First-principles data

DFT (PBEsol) predicts that C_O in a stack of (010)-oriented m-HfO$_{2}$ between (001)-oriented TiN electrodes (2.2 Å from the electrode's outer plane at interface 1, at a site bonded to 3 Hf + 1 Ti, 9.4×10¹³ per cm²) (remark: one site in one model; includes another atom's leaving its site; includes a wider rearrangement of the stack; only its sign was checked against measurements) has a shift in electron barrier height (positive if the EWF increases) of 0.12 eV.

DFT (PBEsol) gives C substituting for O in a stack of orthorhombic Hf$_{0.5}$Zr$_{0.5}$O$_{2}$ sandwiched between TiN(111) electrodes (1.4 Å from the electrode's outer plane at interface 1, at a site bonded to 3 Ti + 1 Zr, 6.3×10¹³ per cm²) (remark: one site in one model; the defect moves or rebonds away from this site; the oxide holds a little charge at the Fermi level; only its sign was checked against measurements) a shift in electron barrier height (positive if the EWF increases) of -0.01 eV.

LAK gives O on N's site in a stack of monoclinic ZrO2(010) between TiN(001) electrodes with 5.5 more O per nm² (4.3 Å inside the electrode from interface 1, at a site bonded to 6 Ti, 9.2×10¹³ per cm²) (remark: one site in one model; only its sign was checked against measurements) a shift in electron barrier height (positive if the EWF increases) of -0.02 eV.

r2SCAN meta-GGA predicts that a vacancy on an O site in a stack of amorphous HfO$_{2}$ with TaN(001) electrodes on both sides (3.8 Å from the electrode's outer plane at interface 1, in the amorphous HfO2, at a site bonded to 3 Hf, 8.0×10¹³ per cm²) (remark: one site in one model; only its sign was checked against measurements) has a shift in electron barrier height (positive if the EWF increases) of -0.02 eV.